Computed values

When orthorhombic MgOsO<sub>4</sub> (space group Cmmm) is calculated with r²SCAN+rVV10, the calculated energy band gap is 0.45 eV. We ran r²SCANh on monoclinic Ga<sub>3</sub>Nb<sub>12</sub>BO<sub>36</sub> (space group Cm) and found that its calculated energy band gap is 3.91 eV. When tetragonal Na<sub>5</sub>TlF<sub>8</sub> (space group I-4) is calculated with HSE06, the calculated energy band gap is 5.36 eV. We ran HSE06 on stannite-type CZTS and found that its calculated energy band gap is 1.19 eV. When Rb3As2Cl9 (space group Pnma) is calculated with HSE06, the calculated energy band gap is 3.12 eV. We ran r²SCAN+rVV10 on B2 RhGa (space group Pm-3m) and found that its calculated energy band gap is 0.00 eV. When tetragonal Ta<sub>5</sub>Pd<sub>2</sub> (space group I4/mmm) is calculated with r²SCAN, the calculated energy band gap is 0.00 eV. We ran HSE06 on tetragonal BeCdSi<sub>2</sub>As<sub>4</sub> (space group I-42m) and found that its calculated energy band gap is 0.85 eV.